DFT results

Y₆SeO₁₂ (space group R3̄, No. 148)
functional: HSE06
calculated direct gap Eg^dir: 4.06 eV
calculated E_gap with SO coupling: 3.92 eV

LaRh3In2 (space group P6/mmm)
functional: r2SCAN
Re(ε) at 633 nm: 0.09
imaginary part of the dielectric function at 633 nm: 13

TiFeRhSn (space group F-43m)
functional: r2SCAN
magnetic moment per atom: 0.00 μB/atom

YCu₂Zn₂ (space group I4/mmm, No. 139)
functional: r2SCAN
Y 4d partial density of states at the Fermi level per eV per Y atom: 0.97
Cu 3d partial density of states at the Fermi level per eV per Cu atom: 0.094
Zn 3d partial density of states at the Fermi level per eV per Zn atom: 0.008